Computed values

a free-standing (111) film of 3 cation layers cut from polar orthorhombic (Pca21) ZrO2 (polar axis c, with 4 × (O replaced by 2 F) on each face per 46 Å² cell) was studied in r2SCAN on r2SCAN+rVV10 geometries (remark: not checked against measurements; it may have no barrier to the lower form; only metastable), where its vacuum level at the polarization's positive face minus that at its negative face equals -0.52 eV. a free-standing (011) film of 8 cation layers cut from polar orthorhombic (Pca21) HfO2 (polar axis c, with 3 H2O taken up on each face per 37 Å² cell) was studied in r2SCAN+rVV10 (remark: not checked against measurements; sensitive to the arrangement of H), where its vacuum level at the polarization's positive face minus that at its negative face equals -2.50 eV. a Pca2_1 Hf₀.₅Zr₀.₅O₂ (101) slab in vacuum (6 cation layers) (polar axis: c, ordering: alternate Hf and Zr planes, cell area: 37 Å², adsorbed per face: 3 H₂O/cell, positive-to-negative face transfer: 1 H⁺/cell) was studied in LDA on r2SCAN+rVV10 geometries (remark: not checked against measurements; sensitive to the arrangement of H), where its vacuum level at the polarization's positive face minus that at its negative face equals 1.07 eV.